When MgGeO2 (space group C2/m) (at 10 GPa) is calculated with rev-vdW-DF2, the longest distance from Mg to its first shell of neighbours is 2.123 Å and the change in volume is -10.69 %.
When ordered Mg$_{0.25}$Cd$_{0.75}$S (space group Amm2) (uniaxial strain ∥ [001]: -1.5%) is calculated with DFT-PBE, the longest distance from Mg to its first shell of neighbours is 2.488 Å and the mean transverse strain is 0.619 %.